Calculated properties

Compound	Symmetry	expt.	Method	ρ [g/cc]	Energy relative to competing phases [meV atom⁻¹]	Cohesive energy E$_{c}$ [eV/atom]
CaSnO$_{3}$	Cmcm	CaSnO3 (perovskite type, Pnma): density 5.572 g/cm³ (X-ray cell volume)	r²SCAN	5.64	33	5.24